{"compound": "Ag2Pt4Se3S3", "space_group": "P3m1", "method": "B1WC", "Pt2AgSe3–Pt2AgS3 mixing energy (P-3m1 endmembers as reference) [meV atom⁻¹]": 8.394}
{"compound": "Ag2Pt4Se5S", "space_group": "Cm", "method": "WC", "remark": "doubtful: it includes the strain energy of another functional's geometry", "Pt2AgSe3–Pt2AgS3 mixing energy (P-3m1 endmembers as reference) [meV atom⁻¹]": 3.276}